DFT results

RPBE ΔSCF on r²SCAN+rVV10 geometries run on bare TiN(100) surface, surface Ti atom (bonded to 5 N, and to C of the adsorbate; level with the adsorbate-free surface's top heavy atom) beside intact adsorbed acetylacetone (enol), adsorbed at a surface density of 0.86 × 10¹⁴ per cm² (remark: its lab check passed, but had no case like this; its calibration, in a metal, may not carry over) finished: Ti 2p3/2 core-electron binding energy (CEBE) from E_F on a scale anchored to one measured line = 454.90 eV
r²SCAN ΔSCF on r²SCAN+rVV10 geometries run on hydroxylated anatase TiO2(001) at a terminal OH coverage of 4.7 nm⁻², surface Ti atom (bonded to 6 O; 1.4 Å below the adsorbate-free surface's top heavy atom) beside the adsorbed product of the step O-Ti(OiPr)3* + H2O → O-Ti(OH)(OiPr)2* + iPrOH (earlier: Ti(OiPr)4 binds at O-H and loses OiPr as iPrOH), adsorbed at a surface density of 0.78 × 10¹⁴ per cm² (remark: its lab check passed, but had no case like this; the real surface's full reconstruction is left out; its calibration, in a metal, may not carry over; the product may have lower forms; less sure for a transition metal in a compound) finished: Ti 2p3/2 BE (vs. E_vac of the adsorbate-free surface, one-point calibration to experiment) = 463.18 eV
LAK ΔSCF on r²SCAN geometries run on amorphous HfO2 between TiN(001) electrodes with 5.2 more O per nm², Ti atom (bonded to 1 O at 1.83 Å and 5 N at 2.09 to 2.26 Å; in the electrode's outer plane) in a stack (remark: atoms' shifts narrowly missed their lab check; one small model of the interface; the stack has a lower, rebuilt form) finished: BE(Ti 2p3/2) from the Fermi level after calibration against a single measured line = 455.90 eV, relative Ti 2p binding energy (mean line inside the electrode set to zero) = 0.97 eV
r²SCAN ΔSCF on r²SCAN+rVV10 geometries run on clean C54-TiSi2(001), surface Ti atom (bonded to H and 8 Si; 0.1 Å below the adsorbate-free surface's top heavy atom) beside reacted HCl (split into Cl (on Ti) and H (on Si and Ti)), adsorbed at a surface density of 0.64 × 10¹⁴ per cm² (remark: its lab check passed, but had no case like this; the thin slab distorts; the surface is metastable, as it has a lower form; includes a rearrangement of the slab; its calibration, in a metal, may not carry over; other products may be lower) finished: Ti 2p3/2 core-electron binding energy (CEBE) from E_F on a scale anchored to one measured line = 453.85 eV
r²SCAN ΔSCF on r²SCAN+rVV10 geometries run on β-Si3N4(0001) with 6.0 NH2 and 6.0 NH per nm², Ti atom (bonded to 4 Br, and to N of the surface) of intact adsorbed TiBr4, coverage 0.67 per nm² (remark: its lab check passed, but had no case like this; its calibration, in a metal, may not carry over; less sure, as electrons probably drifted into a level that the hole pulls down; less sure for a transition metal in a compound) finished: Ti 2p3/2 BE (vs. E_vac of the adsorbate-free surface, one-point calibration to experiment) = 461.27 eV
HSE06 ΔSCF on r²SCAN+rVV10 geometries run on gaseous tetrakis(tert-butoxo)titanium (Ti(OtBu)4), Ti atom (bonded to 4 O), molecule in vacuo (remark: its calibration, in a metal, may not carry over; less sure for a transition metal in a compound) finished: Ti 2p3/2 binding energy (referenced to the vacuum level, calibrated to one measured line) = 462.33 eV
LAK ΔSCF on r²SCAN geometries run on TiN(001)/m-ZrO2(010)/TiN(001) stack with 5.5 extra O atoms per nm², Ti atom (bonded to 3 O at 1.89 to 2.07 Å and 4 N at 2.16 to 2.41 Å; 0.7 Å outside the electrode's outer plane) in a stack (remark: atoms' shifts narrowly missed their lab check; one small model of the interface) finished: BE(Ti 2p3/2) from the Fermi level after calibration against a single measured line = 456.48 eV, relative Ti 2p binding energy (mean line inside the electrode set to zero) = 1.56 eV
r²SCAN ΔSCF run on TiN(111)/o-Hf0.5Zr0.5O2/TiN(111) capacitor with 5.6 excess O atoms/nm², Ti atom (bonded to 3 N at 1.99 to 2.09 Å, 2 O at 2.15 Å and 1 F at 2.42 Å; bonded to the added F; in the electrode's outer plane that the polarization points away from) at F on O's site (1.3 Å outside the electrode's outer plane that the polarization points away from) in a stack (remark: atoms' shifts narrowly missed their lab check; one small model of the interface; the oxide has a head-to-head domain wall) finished: BE(Ti 2p3/2) from the Fermi level after calibration against a single measured line = 454.85 eV, shift in the titanium 2p binding energy from its average in the interior of the electrode in the structure without the defect = -0.30 eV
r²SCAN ΔSCF on r²SCAN+rVV10 geometries run on gaseous titanium tetraiodide (TiI4), Ti atom (bonded to 4 I), molecule in vacuo (remark: its calibration, in a metal, may not carry over; less sure for a transition metal in a compound) finished: Ti 2p3/2 binding energy (referenced to the vacuum level, calibrated to one measured line) = 463.14 eV
r²SCAN ΔSCF on r²SCAN+rVV10 geometries run on gaseous (cyclopentadienyl)trimethoxotitanium (TiCp(OMe)3), Ti atom (bonded to 3 O and 5 C), molecule in vacuo (remark: its calibration, in a metal, may not carry over; less sure for a transition metal in a compound) finished: Ti 2p3/2 binding energy (referenced to the vacuum level, calibrated to one measured line) = 462.14 eV
r²SCAN ΔSCF on r²SCAN+rVV10 geometries run on α-cristobalite SiO2(101) surface with 4.9 single silanol groups per nm², Ti atom (in C12H33N4Ti; bonded to 4 N, and to O of the surface) of reacted Ti(NEtMe)4 (turned into C12H33N4Ti (with H from the slab, on O)), adsorbed at a surface density of 0.61 × 10¹⁴ per cm² (remark: its lab check passed, but had no case like this; its calibration, in a metal, may not carry over; other products may be lower; less sure for a transition metal in a compound) finished: Ti 2p3/2 BE (vs. E_vac of the adsorbate-free surface, one-point calibration to experiment) = 461.43 eV
HSE06 ΔSCF on r²SCAN+rVV10 geometries run on hydroxylated tetragonal SrTiO3(001), SrO-ended, with 3.3 OH that bridge two Sr and 3.3 lattice OH per nm², surface Ti atom (bonded to 6 O; 3.5 Å below the surface's top heavy atom; one of 4 alike) (remark: its lab check passed, but had no case like this; the real surface's full reconstruction is left out; the surface is metastable, as it has a lower form; its calibration, in a metal, may not carry over; less sure for a transition metal in a compound) finished: Ti 2p3/2 binding energy (referenced to the vacuum level, calibrated to one measured line) = 460.48 eV